Calculated properties

* conversion of gaseous WO$_{2}$Cl$_{2}$ + H$_{2}$ into solid W and gaseous O$_{2}$ + 2 HCl: optB88-vdW//rev-vdW-DF2 (remark: this method missed its lab check, putting depositions too far uphill) electronic reaction energy 5.92 eV, reaction free energy with each gas at 1 bar (200 °C) 5.27 eV, reaction free energy with each gas at 1 bar (300 °C) 5.13 eV, reaction free energy with each gas at 1 bar (400 °C) 5.00 eV
* the reaction Co(tmeda)Cl2(g) + CH3CH2OH(g) → Co(s) + tmeda(g) + CH3CHO(g) + 2 HCl(g), tmeda: tetramethylethylenediamine: r2SCAN+rVV10//rev-vdW-DF2 (remark: this method missed its lab check, putting depositions too far uphill) electronic reaction energy 2.51 eV, reaction free energy with each gas at 1 bar (200 °C) 0.82 eV, reaction free energy with each gas at 1 bar (300 °C) 0.54 eV, reaction free energy with each gas at 1 bar (400 °C) 0.26 eV
* reaction Ru(dmbd)(CO)3(g) + 3 CH3OH(g) → Ru(s) + dmbd(g) + 6 HCHO(g), dmbd: 2,3-dimethylbutadiene: rev-vdW-DF2 (remark: this method missed its lab check, putting depositions too far uphill) electronic reaction energy 5.11 eV, reaction free energy with each gas at 1 bar (200 °C) 2.52 eV, reaction free energy with each gas at 1 bar (300 °C) 2.08 eV, reaction free energy with each gas at 1 bar (400 °C) 1.65 eV
* reaction Ni(Me-amd)2(g) + BH3(g) → Ni(s) + BH2N(C(CH3)(NCH3))(CH3)(g) + HMe-amd(g), HMe-amd: N,N'-dimethylacetamidine, Me-amd: N,N'-dimethylacetamidinate: optB88-vdW//rev-vdW-DF2 (remark: this method missed its lab check, putting depositions too far uphill) electronic reaction energy -2.63 eV, reaction free energy with each gas at 1 bar (200 °C) -2.48 eV, reaction free energy with each gas at 1 bar (300 °C) -2.48 eV, reaction free energy with each gas at 1 bar (400 °C) -2.47 eV